We ran r2SCAN on W replacing Al at the coincidence interface between Al3Sc(111) and Ti(0001) (solute coverage 1 atom per 0.87 nm², 1:4 coincidence cell, 0° rotation, Ti strained -1.6% and -1.6%) (remark: not checked against measurements; an idealized interface, with no sites tried inside the Ti; the conductor would break within itself first) and found that its free-surface segregation energy from a substitutional site in bulk Al3Sc (negative if bound) (solute on the Al3Sc fracture surface) is 0.06 eV.